compound, space group, theory, modulus of rigidity (G) [GPa], E [GPa], experiment
ScZr, P-6m2, DFT-r2SCAN, 41, 104, -
SrAlGeO3(BO3), R-3, DFT-r2SCAN, 59, 154, -
yttrium scandium oxide YSc2O4, Cmcm, DFT-r2SCAN, 102, 257, -
aluminum hafnium sulfide Al2HfS4, P3m1, r2SCAN+rVV10, 21, 53, -
lithium selenide LiSe, P6_3/mmc, r2SCAN+D4, 17, 44, -
ZnB3As3Se, R3m, DFT-r2SCAN, 79, 191, -
vaterite-type TmBO3, C2/c, DFT-r2SCAN, 112, 281, -
ordered SnSe0.2S0.8, Ama2, DFT-r2SCAN, 14, 34, -
ThOs2 intermetallic, P6_3/mmc, DFT-r2SCAN, 33, 95, -
monoclinic La2Ti2O7, -, DFT-PBEsol, 70, 181, -
KAgZn2As2Se6, I222, DFT-r2SCAN, 14, 36, -
zirconium ruthenium silicide ZrRuSi2, Cmcm, DFT-r2SCAN, 77, 202, -
LaHfTaO6, Pna21, DFT-r2SCAN, 85, 218, -
potassium iridium oxide KIrO2, P6_3/mmc, DFT-r2SCAN, 78, 196, -
gallium arsenide GaAs5, Pbam, r2SCAN+rVV10, 16, 40, -
RbKNaAlH2F4, P4_2/mmc, r2SCAN+rVV10, 30, 74, -
zirconium nitride ZrN, P6_3/mmc, DFT-PBEsol, 160, 399, "ZrN (fcc, Fm-3m): Young's modulus = 510 GPa; ZrN (rock salt, Fm-3m): shear modulus = 153 GPa (average shear modulus)"
ordered GeTe0.25Se0.75, R3m, r2SCAN+rVV10, 24, 58, -
TlGaF6, R-3, DFT-r2SCAN, 26, 61, -
scandium telluride ScTe, P6_3/mmc, r2SCAN+rVV10, 35, 91, -
dolomite-type BaTi(BO3)2, -, DFT-r2SCAN, 47, 124, -
Au2Cd3, P-3m1, r2SCAN+rVV10, 18, 52, -
SnGeSb2Te2, P3m1, r2SCAN+rVV10, 23, 55, -
titanium tin oxide Ti2SnO6, P-31m, DFT-r2SCAN, 119, 303, -
NaBi2 intermetallic, Cmmm, r2SCAN+rVV10, 12, 32, -
Ba6Gd2Te3O18, R-3m, DFT-r2SCAN, 57, 147, -
Ba3Fe3NbSi2O14, P321, r2SCAN+U, 39, 103, -
Sr4GeSiB4O14, P1, DFT-r2SCAN, 61, 153, -
titanium vanadium boride Ti3VB6, Amm2, DFT-r2SCAN, 245, 558, -
Hf3Zr3Cu2Au intermetallic, I4mm, DFT-r2SCAN, 54, 142, -
lithium mercury tantalum sulfide LiHgTaS4, I-4, r2SCAN+rVV10, 12, 31, -
magnesium aluminum tin antimonide MgAl2SnSb4, I-4, r2SCAN+rVV10, 24, 62, -